| crystal | symmetry | system | method | remark | smallest-magnitude principal value of the ¹⁷O hyperfine tensor [MHz] | intermediate-magnitude principal value of the ¹⁷O hyperfine tensor [MHz] | largest-magnitude principal value of the ¹⁷O hyperfine tensor [MHz] | core contribution to the ¹⁷O Fermi contact term [MHz] |
|---|---|---|---|---|---|---|---|---|
| alpha-quartz SiO2 | P3221 | interstitial Ag, charge +2, spin 1/2, about C2 symmetry, nucleus: O with 2 Si at 1.64 to 1.66 Å and 1 Ag at 2.41 Å, 2.41 Å from the atom with the most spin, mean of 2 alike | HSE06 | - | -9.34 | -9.39 | -39.2 | 7.85 |
| monoclinic HfO2 | P2_1/c, monoclinic | interstitial carbon atom, charge +3, spin 1/2, about C1 symmetry, nucleus: O with 1 C at 1.35 Å and 3 Hf at 2.23 to 2.41 Å, 1.35 Å from the atom with the most spin | HSE06 | this charge is never the stable one | -7.75 | -8.85 | -58.7 | 12.0 |